Calculated properties

LaGeP₂ [#1] by r2SCAN+rVV10 -> formation enthalpy -0.9 eV atom⁻¹
Sr2CrOsO6 [R-3] by r²SCAN -> formation enthalpy -2.4 eV atom⁻¹